Simulation summary

## reaction Ir(C2H4)2(acac)* → Ir(CH3C(O)CC(CH3)O)(C2H4)2* + H* on Ir(211) precovered with 4.4 Al per nm², 1.82 nm² cell, acac: acetylacetonate
rev-vdW-DF2 results
remark: this method missed its lab check on clean surfaces' barriers; an adsorbed state may be short-lived; the barrier may be far too high, as the path may not begin at the reactant's lowest pose
transition-state energy relative to the adsorbed reactant: 0.56 eV

## dissociative step AlH → Al + H with all species adsorbed on Al/Ru-terminated RuAl(110)
r²SCAN+rVV10//rev-vdW-DF2 results
remark: the same calculation in rev-vdW-DF2 missed its lab check; the slab's lower magnetic state isn't used
transition-state energy relative to the adsorbed reactant: 0.02 eV

## N2H4(ad) → NH2NH(ad) + H(ad) on EtCp/Rh(211) (EtCp precoverage 1.7 × 10¹⁴ cm⁻²), periodic surface cell of 1.78 square nanometres
r²SCAN+rVV10//rev-vdW-DF2 results
remark: the same calculation in rev-vdW-DF2 missed its lab check on clean surfaces' barriers; the slab's lower magnetic state isn't used
transition-state energy relative to the adsorbed reactant: 0.70 eV
Ea of the reverse step, with the products adsorbed apart as the reference: 1.13 eV

## dissociation of adsorbed NH3 to adsorbed NH2 and H on Mo(110) with 2.3 preadsorbed acetylacetonate ligands per nm², 1.75 nm² cell, acac: acetylacetonate
optB88-vdW//rev-vdW-DF2 results
remark: the same calculation in rev-vdW-DF2 missed its lab check on clean surfaces' barriers; the layer has a lower arrangement that the search missed
transition-state energy relative to the adsorbed reactant: 1.07 eV